Computed values

compound, space group, system, method, remark, result
Ga2NAs, #156, under uniaxial strain of +1% in the [11-20] direction, MACE-MPA-0 (machine-learned potential), -, "total energy per atom referenced to zero strain 0.373 meV per atom; σ (uniaxial, tension positive) 0.700 GPa"
TaNb3AsP3, #8, +1% (001) biaxial strain, PBEsol, -, total energy per atom referenced to zero strain 3.080 meV per atom; mean in-plane stress σ_∥ (positive = tensile) 3.216 GPa
Ag2InGaTe4, #40, "(001)-plane biaxial strain: +2%, cell clamped out of plane", PET-OMAD-S (machine-learned potential), -, total energy per atom referenced to zero strain 6.837 meV per atom; mean in-plane stress σ_∥ (positive = tensile) 1.624 GPa
cubic perovskite CsHgF3, Pm-3m, +1.2% biaxial strain in the (001) plane, PET-OMat-S (machine-learned potential), -, total energy per atom referenced to zero strain 1.495 meV per atom; mean in-plane stress σ_∥ (positive = tensile) 0.954 GPa
SnSi3, #160, +1.5% (0001) biaxial strain, PBEsol, -, total energy per atom referenced to zero strain 4.845 meV per atom; mean in-plane stress σ_∥ (positive = tensile) 2.194 GPa
LaAgZnAs2, #156, +1.8% [1-100]/[0001] shear strain, PBE, -, total energy per atom referenced to zero strain 0.066 meV per atom; shearing stress 0.068 GPa
ZrSi2N4, #6, under uniaxial strain of +1% in the [100] direction, PET-OMAD-S (machine-learned potential), -, "total energy per atom referenced to zero strain 0.468 meV per atom; σ (uniaxial, tension positive) 1.191 GPa"
CdTe, -, under uniaxial strain of -1% in the [111] direction, PBEsol, -, "total energy per atom referenced to zero strain 0.606 meV per atom; σ (uniaxial, tension positive) -0.501 GPa"
GaAs, -, "uniaxial ε_[111] = +2%, ε_⊥ = 0", PBEsol, -, "total energy per atom referenced to zero strain 3.627 meV per atom; σ (uniaxial, tension positive) 2.714 GPa"
orthorhombic NiGe, #62, +1.12% [100]/[010] shear strain, PET-OMAD-S (machine-learned potential), -, total energy per atom referenced to zero strain 0.539 meV per atom; shearing stress 1.208 GPa
NaMgF3, #62, under uniaxial strain of +1.5% in the [100] direction, PBEsol, -, "total energy per atom referenced to zero strain 0.696 meV per atom; σ (uniaxial, tension positive) 1.661 GPa"
NaCl-type CaTe, -, under uniaxial strain of +2% in the [001] direction, PET-MAD-S 1.6 (machine-learned potential), -, "total energy per atom referenced to zero strain 3.188 meV per atom; σ (uniaxial, tension positive) 1.503 GPa"
Bi3Te2Se, P3m1, +1% biaxial strain in the (0001) plane, PBE+D3(BJ), -, total energy per atom referenced to zero strain 1.341 meV per atom; mean in-plane stress σ_∥ (positive = tensile) 0.662 GPa
PbGeC2, #115, under uniaxial strain of +1% in the [110] direction, PET-OMat-S (machine-learned potential), -, "total energy per atom referenced to zero strain 0.788 meV per atom; σ (uniaxial, tension positive) 1.618 GPa"
ScTaO4, #36, under uniaxial strain of +2.4% in the [100] direction, PBE, -, "total energy per atom referenced to zero strain 3.767 meV per atom; σ (uniaxial, tension positive) 4.212 GPa"
In4Te2SeS, #156, "(0001)-plane biaxial strain: +4.5%, cell clamped out of plane", PET-MAD-S 1.6+D3(BJ) (machine-learned potential), -, total energy per atom referenced to zero strain 30.85 meV per atom; mean in-plane stress σ_∥ (positive = tensile) 3.184 GPa
NiFe, #123, +4.5% [001]/[110] shear strain, PET-OMat-S (machine-learned potential), -, total energy per atom referenced to zero strain 5.721 meV per atom; shearing stress 3.640 GPa
Mo3InTe3, P63/m, +1% biaxial strain in the (11-20) plane, PET-OMat-S (machine-learned potential), -, total energy per atom referenced to zero strain 1.723 meV per atom; mean in-plane stress σ_∥ (positive = tensile) 0.989 GPa
cubic spinel CdIn2O4, -, +1.6% (001) biaxial strain, PET-MAD-S 1.6 (machine-learned potential), -, total energy per atom referenced to zero strain 2.731 meV per atom; mean in-plane stress σ_∥ (positive = tensile) 1.946 GPa
Ti5Mo2C3N4, #44, +3% (100) biaxial strain, PET-OMAD-S (machine-learned potential), -, total energy per atom referenced to zero strain 27.84 meV per atom; mean in-plane stress σ_∥ (positive = tensile) 14.77 GPa
HgTe, #154, "(0001)-plane biaxial strain: +2.25%, cell clamped out of plane", PBEsol, -, total energy per atom referenced to zero strain 5.456 meV per atom; mean in-plane stress σ_∥ (positive = tensile) 1.203 GPa
Hf3Zr2Se10, #164, -0.5% (0001) biaxial strain, PBE+D3(BJ), -, total energy per atom referenced to zero strain 0.514 meV per atom; mean in-plane stress σ_∥ (positive = tensile) -0.693 GPa
Mg4SeTe3, #156, "(0001)-plane biaxial strain: +1.5%, cell clamped out of plane", vdW-DF-cx, -, total energy per atom referenced to zero strain 3.879 meV per atom; mean in-plane stress σ_∥ (positive = tensile) 1.236 GPa
wurtzite MgO, #186, under uniaxial strain of -0.8% in the [11-20] direction, rigid-ion Morse (force field), -, "total energy per atom referenced to zero strain 0.174 meV per atom; σ (uniaxial, tension positive) -0.584 GPa"
Ag3As, #25, -1% (001) biaxial strain, PET-MAD-S 1.6 (machine-learned potential), -, total energy per atom referenced to zero strain 1.151 meV per atom; mean in-plane stress σ_∥ (positive = tensile) -1.065 GPa
Si3Ge3N8, #6, -2.25% (001) biaxial strain, PBE, doubtful: it includes the strain energy of another functional's geometry, total energy per atom referenced to zero strain 25.80 meV per atom
ZrTi4N5, #166, -0.8% (0001) biaxial strain, GFN1-xTB (tight binding), -, total energy per atom referenced to zero strain 1.450 meV per atom; mean in-plane stress σ_∥ (positive = tensile) -3.873 GPa
Ge2Si, I-4m2, +1% biaxial strain in the (001) plane, PBEsol, -, total energy per atom referenced to zero strain 1.785 meV per atom; mean in-plane stress σ_∥ (positive = tensile) 1.334 GPa
polar orthorhombic HfO2, #29, under uniaxial strain of +0.5% in the [100] direction, MACE-MPA-0 (machine-learned potential), -, "total energy per atom referenced to zero strain 0.266 meV per atom; σ (uniaxial, tension positive) 1.508 GPa"
Ge3Si5, #25, +3% (001) biaxial strain, GFN1-xTB (tight binding), -, total energy per atom referenced to zero strain 14.34 meV per atom; mean in-plane stress σ_∥ (positive = tensile) 3.225 GPa
GeSi3, #10, +0.8% (001) biaxial strain, r2SCAN, -, total energy per atom referenced to zero strain 1.686 meV per atom; mean in-plane stress σ_∥ (positive = tensile) 1.685 GPa
CuPt-ordered InGaSb2, #160, under uniaxial strain of +2% in the [0001] direction, PBE+D3(BJ), -, "total energy per atom referenced to zero strain 2.895 meV per atom; σ (uniaxial, tension positive) 1.492 GPa"